Computed values

Task: estimate the PBEsol result for IrPtNi6Si8 (Pm) (-2.4% biaxial strain in the (001) plane).
Answer: N(E) within ~0.4 eV of EF 0.292 states/eV per atom, energy relative to the unstrained structure 14.94 meV atom⁻¹ and direction-averaged in-plane stress σip (positive for tension) -8.004 GPa

Q: What does PET-OMat-S (machine-learned potential) give for orthorhombic nickel germanide (Pnma)?
A: The Hill-averaged shear modulus GH is 50.79 GPa, the isotropic Young's modulus in the Voigt–Reuss–Hill (VRH) scheme is 135.2 GPa, the νH is 0.331, the polycrystalline longitudinal sound velocity is 5.011 km/s, the transverse acoustic velocity vT in polycrystalline form is 2.521 km/s and the θD from elastic constants is 352.2 K.

Task: estimate the EAM (force field) result for CoCu (P-6m2).
Answer: compression modulus 141 GPa

Q: What does mBJ give for cubic perovskite BZO?
A: The effective mass of electrons is 0.60 m_0.

Task: estimate the PBEsol result for ordered Ga0.8In0.2P0.6As0.4 (Cm).
Answer: effective mass of electrons 0.06 m_0

Q: What does PBEsol give for TiNiGe2Si2 (C2) (pressure: 10 GPa)?
A: The average volume per atom is 13 Å³ per atom.

Q: What does WC give for ordered MnS0.5Te0.5 (R-3m) (+2.4% [0001] uniaxial strain)?
A: The average Fermi velocity is 2.069 10⁵ m/s and the maximum spin magnetic moment on a single atom is 3.724 μ_B.

Q: What does PBEsol give for InAl2AsP2 (Cm)?
A: The static k value is 12.